{"compound": "Bi2NiMnO6", "space_group": "#15", "method": "r2SCAN+U", "percent change of axes for 1 percent of volume (a)": 0.36, "percent change of axes for 1 percent of volume (b)": 0.43, "percent change of axes for 1 percent of volume (c)": 0.24}